At the PET-OMAD-S (machine-learned potential) level, SbB3N4 (Imm2) (remark: doubtful: it includes the strain energy of another functional's geometry) shows an E_form of -0.03 eV atom⁻¹.
At the DFT (PBE) level, RuOS (Pmn2_1) (remark: doubtful: it includes the strain energy of another functional's geometry) shows an E_form of -0.68 eV atom⁻¹.
According to DFT (PBE), a nanosheet of FePS4 (remark: doubtful: it includes the strain energy of another functional's geometry) has an E_form of -0.29 eV atom⁻¹.
At the DFT (r2SCAN) level, WPbNa6O8 (P2) (remark: doubtful: it includes the strain energy of another functional's geometry) shows an E_form of -1.88 eV atom⁻¹.
According to DFT (PBE), MnFe2PdNi8 (P4mm) has an E_form of -0.09 eV atom⁻¹.
According to PET-OMat-S (machine-learned potential), ordered Sn0.5Ge0.25Si0.25 (P-4m2) has an E_form of 0.09 eV atom⁻¹.
According to PET-OMat-S (machine-learned potential), Mn3ZnTe4 (P-3m1) has an E_form of -0.13 eV atom⁻¹.
At the PET-OMat-S (machine-learned potential) level, SnCSi (C2/m) shows an E_form of 0.48 eV atom⁻¹.
At the PET-OMat-S (machine-learned potential) level, Ti2SrSi2 (P4mm) shows an E_form of -0.18 eV atom⁻¹.
According to DFT (PBEsol), TiHfMg2O6 (Fm-3m) has an E_form of -2.59 eV atom⁻¹.
At the PET-MAD-S 1.6 (machine-learned potential) level, VW3CN3 (P3m1) shows an E_form of -0.44 eV atom⁻¹.
At the DFT (PBEsol) level, AlGa2Sc2N5 (C2/m) shows an E_form of -1.13 eV atom⁻¹.
At the DFT (PBEsol) level, B2NP (R3m) (remark: doubtful: it includes the strain energy of another functional's geometry) shows an E_form of -0.35 eV atom⁻¹.
At the vdW-DF-cx level, Hf2VSnSe8 (P-3m1) (remark: doubtful: it includes the strain energy of another functional's geometry) shows an E_form of -0.94 eV atom⁻¹.
According to PET-OMAD-S (machine-learned potential), InBGaAl2As5 (R3m) has an E_form of -0.12 eV atom⁻¹.
At the DFT (PBEsol) level, NbTiHfN3 (Cmcm) shows an E_form of -1.71 eV atom⁻¹.